We ran r²SCAN on the (001) surface of HfVO4 (#12) and found that its surface energy γ is 0.92 J m-2. We ran r²SCAN on the (10-11) surface of Ho3CuGeS7 (#173) and found that its surface energy γ is 0.76 J m-2. When the (150) surface of Mn3Al2B2 (#65) is calculated with r²SCAN, the surface energy γ is 2.19 J m-2. We ran r2SCAN+rVV10 on the (10-14) surface of SnBi4Po7 (#164) and found that its surface energy γ is 0.40 J m-2. We ran r²SCAN on the (114) surface of scheelite-type SrMoO4 (I41/a) and found that its surface energy γ is 0.63 J m-2. We ran r2SCAN+U on the (121) surface of LiMnFeO4 (Imma) and found that its surface energy γ is 1.30 J m-2. We ran r²SCAN on the (100) surface of Y2HfO5 (Cmcm) and found that its surface energy γ is 0.97 J m-2. When the (001) surface of ZrVMo (#74) is calculated with r²SCAN, the surface energy γ is 2.47 J m-2.